clean monoclinic ZrO2(-111) surface, Cl atom (bonded to Si) of intact adsorbed SiH2Cl2, coverage 0.75 per nm²
functional: PBEsol ΔSCF on r2SCAN+rVV10 geometries
remark: its lab check passed, but had no case like this; at best metastable, as a reacted form is lower
Cl 2p3/2 core-level binding energy (CLBE, from the surface's pre-adsorption vacuum level, aligned to one measured peak): 203.39 eV

formation of 2 O* from surface-bound O2 on the (211) facet of Rh with CH2CHCH2 already adsorbed at an areal density of 2.8 nm⁻², 1.07 nm² cell
functional: harmonic transition-state theory on optB88-vdW//rev-vdW-DF2
remark: the same calculation in rev-vdW-DF2 missed its lab check on clean surfaces' barriers
lg(k_fwd/s⁻¹) at 200 °C: 10.9
lg(k_fwd/s⁻¹) at 300 °C: 11.3
lg(k_fwd/s⁻¹) at 400 °C: 11.6

Lu-doped rutile TiO2 with 1 Lu replacing Ti and 1 interstitial H per 16 formula units, lowest arrangement found, stress-free, space group P1
functional: r2SCAN+rVV10
remark: not checked against measurements; the rutile cell can't hold a distortion that may lower it; 4f levels left out
O contribution to the valence band maximum: 0.97
normalized projection of the CBM onto Ti atoms: 0.95
normalized projection of the CBM onto O atoms: 0.05

In-Ga-O in the amorphous phase (In:Ga at. ratio 1:5), O atom (bonded to 1 In and 2 Ga; 3.79 Å from the defect) at an O vacancy (charge 0; the missing O was bonded to 1 In and 2 Ga; nearest metals Ga at 1.3 Å, Ga at 1.8 Å, In at 2.4 Å, Ga at 3.3 Å and Ga at 3.6 Å)
functional: r2SCAN meta-GGA
remark: such values missed their lab check; a learned potential made the glass
electric quadrupole coupling constant C_Q of the O-17 nucleus: 5.69 MHz
ηQ: 0.29

wurtzite GaN in P63mc, interstitial Ru, charge +1, spin 1/2, about Cs symmetry
functional: r2SCAN on HSE06 geometries
remark: this charge is never the stable one
total gallium spin population: 0.06 electrons
total nitrogen spin population: 0.23 electrons
total ruthenium spin population: 0.71 electrons

bare RuO2(110), ordered monolayer of the sulfonic acid C4H10O3S (R-SO3H → RSO3* + H*, R = butyl, H* on a surface anion), 2.55 molecules per nm², 1 per cell
functional: rev-vdW-DF2
remark: not checked against measurements; r2SCAN+rVV10's magnetism here may be an artefact
work function of the unfunctionalized surface: 5.68 eV

the aqueous cleavage of the Si-N bond of Si(NHSiH3)(OH)2-NHSiH3 (a cluster model of silicon nitride) by HF with H3PO4, 3 further explicit waters, etchant at 1 mol/L, its parts already together, associative path
functional: r2SCAN-D4/SMD//B3LYP-D4
remark: this method missed its lab check; ωB97M-V's Si-N barriers are far below those from measured etch rates
Δ‡G at 25 °C (greatest increase from the reactants or any preceding local minimum): 29.9 kJ mol⁻¹
log₁₀(k_TST/s⁻¹) per bond (25 °C, [preassociated etchant] = 1 M): 7.6

addition reaction MoO2Cl2 + H2S → MoO(OH)(SH)Cl2 in the gas phase
functional: transition-state theory with Eckart tunneling on CCSD(T)//ωB97X-D3(BJ)
remark: not checked against measurements; may be far slower at low pressure; its basis overbinds saddles with such heavy atoms, so the barrier is probably too low
log₁₀[k∞(100 °C)/(cm³ molec⁻¹ s⁻¹)]: -26.7
log₁₀[k∞(200 °C)/(cm³ molec⁻¹ s⁻¹)]: -24.1
log₁₀[k∞(300 °C)/(cm³ molec⁻¹ s⁻¹)]: -22.3
log₁₀[k∞(400 °C)/(cm³ molec⁻¹ s⁻¹)]: -20.9

Sc diffusion along the (11-21)[1-100] symmetric tilt grain boundary in hcp Ru
functional: r2SCAN meta-GGA
remark: this method missed its lab check
Sc_Ru–V_Ru pair migration barrier along [1-100]: 1.89 eV
Sc_Ru–V_Ru pair migration barrier along [11-2-6]: 1.89 eV

β-Ga2O3 in C2/m, In–O complex (In_Ga–O_i), charge -1, spin 1/2, on the Ga site with 6 O at a mean 2.00 Å, about C1 symmetry, nucleus: In with 7 O at 2.10 to 2.29 Å, part of the defect, 2.29 Å from the atom with the most spin
functional: HSE06 hybrid DFT
remark: this charge is never the stable one; the isotropic part lacks core polarization
A(¹¹⁵In) principal value (smallest in magnitude): -155 MHz
intermediate-magnitude principal value of the ¹¹⁵In hyperfine tensor: -160 MHz
principal ¹¹⁵In hyperfine coupling constant of largest magnitude: -171 MHz

tungstenite (WS2) in P6_3/mmc, vacancy–H complex (Va_W–H_i), 2H polytype, at the measured lattice, charge -1, Cs symmetry
functional: DFT (PBEsol)
remark: the ground state's spin is unsure
H-S bond distance at the defect site: 1.376 Å

(111) face of TiN with a full O adlayer, one-third H-capped, occupying the positions of the missing next N layer, surface O atom (bonded to 3 Ti, and to Ti of the adsorbate; level with the adsorbate-free surface's top heavy atom; one of 3 alike) beside the adsorbed product of the step O-H* + TiCl4 → O-TiCl3* + HCl, coverage 1.08 per nm²
functional: r2SCAN ΔSCF on r2SCAN+rVV10 geometries
remark: its lab check passed, but had no case like this; an idealized termination; the product may have lower forms
binding energy of the O 1s photoemission line (zero at the Fermi level, calibrated using one measured line): 530.58 eV